We ran HSE06 on r²SCAN geometries on an O atom (bonded to 3 Ga at 1.84 to 1.95 Å) in amorphous In-Ga-O with In:Ga = 1:5 (quenched, defect-free, sample ID 8) (remark: such values missed their lab check; a learned potential made the glass) and found that its ¹⁷O quadrupole coupling C_Q (eQV_zz/h) is 5.89 MHz. We ran r2SCAN on an O atom (bonded to 1 In and 2 Ga at 1.87 to 2.12 Å) in amorphous In-Ga-O with In:Ga = 1:2 (quenched, defect-free, sample ID 3) (remark: such values missed their lab check; a learned potential made the glass) and found that its ¹⁷O quadrupole coupling C_Q (eQV_zz/h) is 6.03 MHz and its EFG asymmetry parameter η is 0.24. When an O atom (bonded to 2 Ga and 1 Zn; 3.47 Å from the defect) at an O vacancy holding one H (charge +1; as H on metal; the missing O was bonded to 1 In, 1 Ga and 1 Zn; nearest metals Ga at 1.9 Å, In at 2.1 Å, Zn at 2.2 Å, Ga at 3.5 Å and Zn at 3.6 Å) in amorphous InGaZnO_x (In/Ga/Zn molar ratio 1/4/1) is calculated with LAK on r²SCAN geometries (remark: such values missed their lab check; a learned potential made the glass), the ¹⁷O quadrupole coupling C_Q (eQV_zz/h) is 4.69 MHz. We ran LAK on r²SCAN geometries on an O atom (bonded to 2 Ga and 1 Zn; 3.71 Å from the defect) at an O vacancy holding one H (charge -1; as H on metal; the missing O was bonded to 2 Ga and 1 Zn; nearest metals Ga at 1.2 Å, Ga at 1.7 Å, Zn at 2.7 Å, Ga at 3.5 Å and Zn at 3.6 Å) in amorphous Ga-Zn-O with Ga:Zn = 1:1 (remark: such values missed their lab check; a learned potential made the glass; metals trap two of the electrons) and found that its ¹⁷O quadrupole coupling C_Q (eQV_zz/h) is 5.00 MHz. We ran HSE06 on r²SCAN geometries on an O atom (bonded to 1 In and 3 Zn; 2.94 Å from the defect) at interstitial H (charge -1; as H on metal; nearest metals Zn at 1.7 Å, In at 1.9 Å, Zn at 2.9 Å, Zn at 3.3 Å and Zn at 3.4 Å) in amorphous In-Zn-O with In:Zn = 1:1 (remark: such values missed their lab check; a learned potential made the glass; usually not the lowest form at this charge; includes a lasting rearrangement of the glass) and found that its ¹⁷O quadrupole coupling C_Q (eQV_zz/h) is -2.44 MHz. When an O atom (bonded to 3 In and 1 Ga; to 2 In and 1 Ga without the defect; 3.13 Å from the defect) at an O vacancy (charge 0; the missing O was bonded to 1 In and 2 Ga; nearest metals In at 1.5 Å, Ga at 1.9 Å, In at 3.2 Å, Ga at 3.2 Å and Ga at 3.4 Å) in amorphous In-Ga-O with In:Ga = 2:1 is calculated with LAK on r²SCAN geometries (remark: such values missed their lab check; a learned potential made the glass; includes a lasting rearrangement of the glass), the ¹⁷O quadrupole coupling C_Q (eQV_zz/h) is 2.41 MHz. When an O atom (bonded to 1 Ga and 2 Zn; 3.90 Å from the defect) at an O vacancy holding one H (charge -1; as H on metal; the missing O was bonded to 2 Ga and 2 Zn; nearest metals Ga at 1.8 Å, Zn at 2.1 Å, Zn at 2.1 Å, Ga at 2.4 Å and Ga at 3.3 Å) in amorphous Ga-Zn-O with Ga:Zn = 2:1 is calculated with LAK on r²SCAN geometries (remark: such values missed their lab check; a learned potential made the glass; metals trap two of the electrons; includes a lasting rearrangement of the glass), the ¹⁷O quadrupole coupling C_Q (eQV_zz/h) is -4.12 MHz. We ran LAK on r²SCAN geometries on an O atom (bonded to 2 In and 1 Ga; 3.15 Å from the defect) at interstitial H (charge -1; as H on metal; nearest metals Zn at 1.7 Å, In at 1.8 Å, In at 2.6 Å, In at 3.3 Å and Ga at 3.7 Å) in amorphous InGaZnO_x (In/Ga/Zn molar ratio 3/2/1) (remark: such values missed their lab check; a learned potential made the glass; usually not the lowest form at this charge) and found that its ¹⁷O quadrupole coupling C_Q (eQV_zz/h) is 5.39 MHz. We ran HSE06 on r²SCAN geometries on an O atom (bonded to 3 In and 1 Zn at 2.11 to 2.21 Å) in amorphous InGaZnO_x (In/Ga/Zn molar ratio 4/1/1) (quenched, defect-free, sample ID 7) (remark: such values missed their lab check; a learned potential made the glass) and found that its ¹⁷O quadrupole coupling C_Q (eQV_zz/h) is 2.76 MHz. When an O atom (bonded to 1 In, 2 Ga and 1 Zn at 1.89 to 2.33 Å) in amorphous InGaZnO_x (In/Ga/Zn molar ratio 2/3/1) (quenched, defect-free, sample ID 4) is calculated with r2SCAN (remark: such values missed their lab check; a learned potential made the glass), the ¹⁷O quadrupole coupling C_Q (eQV_zz/h) is -2.81 MHz and the EFG asymmetry parameter η is 0.81. We ran HSE06 on r²SCAN geometries on an O atom (bonded to 1 In and 3 Zn; 3.51 Å from the defect) at an O vacancy (charge +2; the missing O was bonded to 4 Zn; nearest metals Zn at 1.9 Å, Zn at 1.9 Å, Zn at 2.1 Å, Zn at 2.3 Å and Zn at 3.4 Å) in amorphous In-Zn-O with In:Zn = 1:5 (remark: such values missed their lab check; a learned potential made the glass; includes a lasting rearrangement of the glass) and found that its ¹⁷O quadrupole coupling C_Q (eQV_zz/h) is -3.39 MHz. We ran HSE06 on r²SCAN geometries on an O atom (neighbours In at 2.03 Å (which has 5 O), In at 2.13 Å (5 O), In at 2.20 Å (6 O); 2.76 Å from the defect) at an O vacancy (charge +2; the missing O was bonded to 1 In and 1 Ga; nearest metals In at 2.3 Å, Zn at 2.9 Å, Ga at 3.1 Å, In at 3.2 Å and In at 3.3 Å) in non-crystalline InGaZnO₄ formed by cooling at 3 kelvin per picosecond (remark: such values missed their lab check; a learned potential made the glass; includes a lasting rearrangement of the glass) and found that its ¹⁷O quadrupole coupling C_Q (eQV_zz/h) is 4.87 MHz and its EFG asymmetry parameter η is 0.63. When an O atom (bonded to 4 In; 3.36 Å from the defect) at an O vacancy (charge +2; the missing O was bonded to 3 In; nearest metals In at 2.3 Å, In at 2.4 Å, In at 2.4 Å, In at 3.2 Å and In at 3.5 Å) in amorphous In-Zn-O with In:Zn = 5:1 is calculated with LAK on r²SCAN geometries (remark: such values missed their lab check; a learned potential made the glass), the ¹⁷O quadrupole coupling C_Q (eQV_zz/h) is 1.79 MHz. We ran r2SCAN on an O atom (bonded to 1 In, 1 Ga and 1 Zn; 3.94 Å from the defect) at interstitial H (charge -1; as a hydroxyl; nearest metals In at 2.6 Å, In at 2.6 Å, Ga at 2.7 Å, Ga at 2.8 Å and Ga at 3.0 Å) in amorphous InGaZnO_x (In/Ga/Zn molar ratio 1/2/1) (remark: such values missed their lab check; a learned potential made the glass; metals trap two of the electrons, and in HSE06 such forms are almost never as stable as charge +1; includes a lasting rearrangement of the glass) and found that its ¹⁷O quadrupole coupling C_Q (eQV_zz/h) is -4.65 MHz and its EFG asymmetry parameter η is 0.63. When an O atom (bonded to 1 In, 1 Ga and 1 Zn; 3.74 Å from the defect) at an O vacancy with one H 2.7 Å away (charge -1; as H on metal; the missing O was bonded to 2 In and 1 Ga; the metals nearest to the vacant site are In at 1.5 Å, Ga at 1.7 Å, In at 2.9 Å, Zn at 3.2 Å and In at 3.3 Å) in amorphous In-Ga-Zn oxide (In:Ga:Zn = 3:1:1) is calculated with r2SCAN (remark: such values missed their lab check; a learned potential made the glass; metals trap two of the electrons, and in HSE06 such forms are almost never as stable as charge +1; includes a lasting rearrangement of the glass), the ¹⁷O quadrupole coupling C_Q (eQV_zz/h) is 5.24 MHz and the EFG asymmetry parameter η is 0.87. When an O atom (bonded to 1 In and 2 Ga at 1.89 to 2.17 Å) in amorphous InGaZnO_x (In/Ga/Zn molar ratio 2/1/2) (quenched, defect-free, sample ID 6) is calculated with r2SCAN (remark: such values missed their lab check; a learned potential made the glass), the ¹⁷O quadrupole coupling C_Q (eQV_zz/h) is 3.71 MHz and the EFG asymmetry parameter η is 0.65.